First-principles data

Compound, Functional, Work of separation [J/m²], Shortest distance across [Å], Interface dipole [eV]
P-3m1 SrMg2Bi2(0001) covered by R-3m GeSb2Te4(0001), r2SCAN+rVV10, 0.424, 3.02, 0.143